free film of non-polar orthorhombic (Pbcn) HfO2, with water at a chemical potential of -1.0 eV from a free molecule's energy at 0 K, from bulk and surface energies alone / one-shot HSE06 on r2SCAN+rVV10 orbitals and geometries (remark: the same calculation in r2SCAN+rVV10 missed its lab check; rough under about 2 nm) / thickness below which it is more stable than the monoclinic (P21/c) phase (at that phase's density) 0.99 nm